Simulation summary

DFT (r2SCAN) predicts that VMoAl3Si (C2) has a magnetic moment of 0.00 μB/atom.

DFT (r2SCAN) predicts that V2Zr2C3 (C2/m, monoclinic) has a magnetic moment of 0.00 μB/atom.

DFT-PBEsol gives CsCl-type InRh (Pm-3m, cubic) a magnetic moment of 0.00 μB/atom.

DFT (r2SCAN) predicts that ScCsO2 (P63/mmc, hexagonal) has a magnetic moment of 0.00 μB/atom.

r²SCAN+U predicts that Fe11TiP8O32 (P-1, triclinic) (remark: the magnetic order is undecided) has a magnetic moment of 0.04 μB/atom.

DFT (r2SCAN) predicts that Ga4Pr3LaO12 (Pm, monoclinic) (remark: 4f moments left out) has a magnetic moment of 0.00 μB/atom.

DFT (r2SCAN) gives Au4Pt4Y (I4/mmm, tetragonal) a magnetic moment of 0.00 μB/atom.

DFT (r2SCAN) predicts that RhOs3Ca2 (P63/mmc, hexagonal) has a magnetic moment of 0.00 μB/atom.

r²SCAN+U predicts that Ti11PdO24 (Pmmm, orthorhombic) has a magnetic moment of 0.00 μB/atom.

optB86b-vdW predicts that Ta2Te3 (C2/m) has a magnetic moment of 0.00 μB/atom.

r²SCAN+rVV10 gives NaGeN (P63mc, hexagonal) a magnetic moment of 0.00 μB/atom.

DFT (r2SCAN) gives NiCa2Si3 (C2221, orthorhombic) a magnetic moment of 0.00 μB/atom.

DFT (r2SCAN) gives PtNb2Se6 (P-3m1, trigonal) (remark: the magnetic order is undecided) a magnetic moment of 0.20 μB/atom.

DFT (r2SCAN) gives BiGaCl4 (P-4) a magnetic moment of 0.00 μB/atom.

DFT (r2SCAN) predicts that RuTeSe (P213, cubic) has a magnetic moment of 0.00 μB/atom.

r²SCAN+rVV10 gives LiF2 (Pnnm, orthorhombic) a magnetic moment of 0.33 μB/atom.

hybrid DFT (HSE06) predicts that Cs2CdSiO4 (I-4) has a magnetic moment of 0.00 μB/atom.

DFT (r2SCAN) predicts that Hf3AlN (Cmcm) has a magnetic moment of 0.00 μB/atom.

DFT (r2SCAN) gives IrRhSi2 (P21/m, monoclinic) a magnetic moment of 0.00 μB/atom.

DFT (r2SCAN) predicts that CsTa14Nb4W16S4 (P4/mmm) (remark: the magnetic order is undecided) has a magnetic moment of 0.02 μB/atom.

DFT (r2SCAN) predicts that ordered Fe2Ge0.5Si0.5 (P4/nmm, tetragonal) (remark: the magnetic order is undecided) has a magnetic moment of 1.53 μB/atom.

r²SCAN+rVV10 gives Rb2Cu3AlS4 (Ibam) a magnetic moment of 0.00 μB/atom.

DFT (r2SCAN) gives Be4CoSi (F-43m, cubic) a magnetic moment of 0.00 μB/atom.

DFT (r2SCAN) predicts that HfZrTiSi4SbSe (Pmm2) has a magnetic moment of 0.00 μB/atom.

hybrid DFT (HSE06) predicts that Pb2Cs2O3 (Pnma, orthorhombic) has a magnetic moment of 0.00 μB/atom.

r²SCAN+rVV10 gives Sn2OHCl2F3 (P1, triclinic) a magnetic moment of 0.00 μB/atom.

DFT (r2SCAN) predicts that Pt4Rh (I4/m, tetragonal) has a magnetic moment of 0.48 μB/atom.

r²SCAN+rVV10 gives AgCuGaAlS4 (P2221) a magnetic moment of 0.00 μB/atom.

HSEsol gives Mo16Mg8O55Te (P1, triclinic) a magnetic moment of 0.00 μB/atom.

DFT (r2SCAN) gives Al3Ca (R-3m, rhombohedral) a magnetic moment of 0.00 μB/atom.

r²SCAN+U gives Ca10V6O25 (P-6) a magnetic moment of 0.00 μB/atom.

DFT (r2SCAN) gives Ga4Ni2K (P4/mmm, tetragonal) (remark: the magnetic order is undecided) a magnetic moment of 0.12 μB/atom.